First-principles data

Rh₃V (space group Pm-3m), uniaxial [111] strain of -1.5% by r2SCAN (remark: without LO-TO splitting) => highest optical phonon frequency at Γ 244 cm^-1
SiSb₂S₄ (space group R-3m) by rev-vdW-DF2 => Hill shear modulus 26.94 GPa, Young's modulus E in the Hill approximation 65.64 GPa, C11 100.4 GPa, C12 24.50 GPa, C13 20.19 GPa
CV₂ (space group P-3m1), uniaxial [11-20] strain of -2.4% by HISS => frequency of the lowest Γ-point optical mode (negative values denote imaginary frequencies) 226.3 cm^-1
Zr2VN3 (space group Immm) by r2SCAN (remark: without LO-TO splitting) => highest optical phonon frequency at Γ 543 cm^-1
RhRuBa₂Ge₂ (space group P-4m2), uniaxial [100] strain of -0.5% by PBEsol => frequency of the lowest Γ-point optical mode (negative values denote imaginary frequencies) 71.75 cm^-1
Sc2InGaN4 (space group P2/m), +2.4% biaxial strain in the (001) plane, other dimensions held by HSE06 => calculated lowest direct band-gap energy E_dir 3.017 eV
GaRuSr₂ (space group R3m), pressurized to 1.5 GPa by LDA => mean atomic volume 28.9 A^3/atom
Mg4ZnAl (space group I422) by BEEF-vdW => electronic density of states near the Fermi level (within about 0.2 eV) 0.402 states/eV per atom
NiAg5 (space group Cmmm) by r2SCAN => formation energy per atom 0.14 eV atom⁻¹
VRb₂F₄ (space group I4/mmm), under biaxial strain of -1% in the (001) plane by PBEsol => mean atomic volume 16.5 A^3/atom
Ti3CoIr2Al6 (space group Cmmm), at 10 GPa by r2SCAN => electronic density of states near the Fermi level (within about 0.4 eV) 0.573 states/eV per atom
InRhNbLi (space group F-43m) by PET-OMat-S (machine-learned potential) (remark: without LO-TO splitting) => highest optical phonon frequency at Γ 394 cm^-1
Zn₃S₂Se (space group R3m) by PET-OMat-S (machine-learned potential) => mean atomic volume 21.3 A^3/atom
ordered Mg₀.₂Hg₀.₈Se₀.₄Te₀.₆ (space group R3m) by PBEsol => formation energy per atom -0.29 eV atom⁻¹
Zn₂AuCaSi (space group I4mm) by PET-OMAD-S (machine-learned potential) (remark: without LO-TO splitting) => highest optical phonon frequency at Γ 339 cm^-1
In₂ZnAg (space group Amm2) by PBEsol => compression modulus 63 GPa
TaBe₂ (space group P6/mmm) by HSE06 => electronic density of states near the Fermi level (within about 0.2 eV) 0.244 states/eV per atom, average Fermi velocity 6.958 10⁵ m/s
ordered Ge₀.₇₅Si₀.₂₅O₂ (space group R-3), cell parameters taken from Sn₃SiO₈ by M06-2X => calculated lowest direct band-gap energy E_dir 4.900 eV
ordered Cd₀.₇₅Hg₀.₂₅Te (space group R3m), pressurized to 2 GPa by HSE06 (remark: without LO-TO splitting) => highest optical phonon frequency at Γ 165 cm^-1
Y₂CSe (space group P6₃/mmc) by mBEEF => calculated band gap Eg 0.41 eV
ordered YInSe₀.₅S₂.₅ (space group Cm) by rVV10 => compression modulus 40 GPa
zinc-blende CdSe, uniaxial [110] strain of +3% by SevenNet-l3i5 (machine-learned potential) => E(ε) − E(0) 3.200 meV/atom, uniaxial stress (+ tensile, − compressive) 1.154 GPa
ordered Ga₀.₈Al₀.₂N (space group I-4) by r2SCAN (remark: without LO-TO splitting) => highest optical phonon frequency at Γ 712 cm^-1
ZrPt2 (space group I4/mmm) by r2SCAN+D3(BJ)+SOC => electronic density of states near the Fermi level (within about 0.2 eV) 0.586 states/eV per atom, average Fermi velocity 3.394 10⁵ m/s